Computed values

With SevenNet-l3i5 (machine-learned potential), we obtain for a (001)-oriented surface of HfZr$_{2}$N$_{3}$ (Immm, No. 71) (14.6 Å film) a surface energy σ of 2.14 J/m².

With revPBE, we obtain for a (110)-oriented surface of B2 CoFe (Pm$\bar{3}$m, No. 221) (12.1 Å film) (remark: doubtful: it includes the strain energy of another functional's geometry) a surface energy σ of 2.44 J/m².

With r2SCAN+SOC, we obtain for a (0001)-oriented surface of Sn$_{3}$Bi$_{2}$ (P$\bar{3}$m1, No. 164) (14.0 Å film) (remark: doubtful: it includes the strain energy of another functional's geometry) a surface energy σ of 0.13 J/m².

With PBEsol, we obtain for the (100) surface of IrAgSi2 (Pmn21) (5.4 Å film) a surface energy σ of 1.50 J/m².